Computed values

[ωB97M(2)//PBE0-D3(BJ)] gaseous Co(dmap)3, dmap: 1-dimethylamino-2-propoxo (remark: a ground state's spin is unsure): energy of the quintet relative to the triplet = 41.9 kJ/mol, energy of the broken-symmetry singlet relative to the triplet = 14.6 kJ/mol
[PBE0-D3(BJ)] gaseous CoI3 (remark: a ground state's spin is unsure): energy of the quintet relative to the triplet = -6.7 kJ/mol
[PBE0-D3(BJ)] gaseous TaEt: energy of the quintet relative to the triplet = 4.9 kJ/mol, energy of the broken-symmetry singlet relative to the triplet = 21.5 kJ/mol